Sr23GeNb4O32 (space group Cm) | DFT (r2SCAN) | calculated density 4.73 g/cm3 | signed distance to the hull of all other phases (positive above) 68 meV per atom | crystal binding energy relative to isolated atoms 5.64 eV atom⁻¹
Rb3AuSi4 (space group Pmmn) | DFT (r2SCAN) | volume 32.0 Å3/atom